DFT results

When Cs2PoI6 (Fm-3m) (+3% biaxial strain in the (110) plane) is calculated with optB88-vdW, the calculated band gap is 1.1 eV.
We ran GGA-PBEsol on EuFCl (#129) (+2% uniaxial strain along [001], other dimensions held) and found that its calculated band gap is 0.5 eV.